DFT results

Formula; Space group; Method; Result
NaZn2(SO3)2(OH)·H2O; No. 2; r2SCAN+rVV10 shifted to the HSE06 gap; "refractive index at 589 nm (at 47° from b) 1.65; refractive index at 589 nm (at 42° from c) 1.74; refractive index at 589 nm (at 18° from a) 1.75"
Tl2CaMgBr6; No. 148; r2SCAN+rVV10 shifted to the HSE06 gap; "refractive index at 589 nm (across c) 2.03; refractive index at 589 nm (along c) 1.99"
Cs2ZnGeS4; No. 70; r2SCAN+rVV10 shifted to the HSE06 gap; "refractive index at 589 nm (along a) 2.12; refractive index at 589 nm (along b) 2.00; refractive index at 589 nm (along c) 2.02"
C20H24Cl2N8Ru; No. 79; r2SCAN+rVV10 shifted to the HSE06 gap; "refractive index at 589 nm (across c) 2.11; refractive index at 589 nm (along c) 1.77"
Cs2NpO4(O2); No. 71; r2SCAN shifted to the HSE06 gap; "refractive index at 589 nm (along a) 1.67; refractive index at 589 nm (along b) 1.88; refractive index at 589 nm (along c) 1.87"
potassium metathioborate (KBS2); No. 167; r2SCAN shifted to the HSE06 gap; "refractive index at 589 nm (across c) 2.10; refractive index at 589 nm (along c) 1.70"
Ca3MgPa2N6; No. 12; r2SCAN shifted to the HSE06 gap; "refractive index at 589 nm (at 15° from c) 2.53; refractive index at 589 nm (along b) 2.69; refractive index at 589 nm (at 30° from a) 2.70"
lithium chloride monoammoniate (Li(NH3)Cl); No. 36; r2SCAN+rVV10 shifted to the HSE06 gap; "refractive index at 589 nm (along a) 1.57; refractive index at 589 nm (along b) 1.57; refractive index at 589 nm (along c) 1.55"
KCuSc2S4; Cmcm; r2SCAN shifted to the HSE06 gap; "refractive index at 589 nm (along a) 2.87; refractive index at 589 nm (along b) 2.78; refractive index at 589 nm (along c) 2.98"
yttrium borate (YBO3); No. 62; r2SCAN shifted to the HSE06 gap; "refractive index at 589 nm (along a) 1.74; refractive index at 589 nm (along b) 1.79; refractive index at 589 nm (along c) 1.75"
TlInCr2O8·2H2O; No. 12; r2SCAN shifted to the HSE06 gap; "refractive index at 589 nm (at 50° from a) 2.10; refractive index at 589 nm (along b) 2.16; refractive index at 589 nm (at 26° from c) 2.21"
RuI3Br; No. 11; r2SCAN+rVV10 shifted to the HSE06 gap; "refractive index at 589 nm (at 37° from a) 2.28; refractive index at 589 nm (along b) 2.60; refractive index at 589 nm (at 33° from c) 2.83"